OFR2 run on CsOsF6 [#166] finished: magnetic moment = 0.38 μB/atom
r²SCAN run on Mn2Rh3Ge [#164], 6 GPa finished: magnetic moment = 1.51 μB/atom
PBEsol run on FeZn2 [#139], up-up-down spin configuration finished: magnetic moment = 0.28 μB/atom
PBEsol run on DyRu2BP [#63] finished: magnetic moment = 0.97 μB/atom
r²SCAN run on PdPt4Ni3 [I4/mmm], +1% biaxial strain in the (110) plane finished: magnetic moment = 0.59 μB/atom
SCAN run on Ni3Co4Al [#123], same cell size and shape as Ti3Co4Al finished: magnetic moment = 1.19 μB/atom
LDA run on FeIr3 [#221], +1.6% uniaxial deformation along [001], cell otherwise fixed finished: magnetic moment = 0.00 μB/atom
PBEsol run on Fe3Au5 [P2/m], on the lattice of Fe3Ir5 (remark: doubtful) finished: magnetic moment = 0.00 μB/atom